Calculated properties

Compound & Symmetry & System & Functional & D(E) averaged from about 0.4 eV below to about 0.4 eV above EF [states/eV per atom] \\
\hline
Mg2Y & I41/amd & substitutional Ta on the Y site (TaY), 1 of 8 replaced & r²SCAN+SOC & 0.847 \\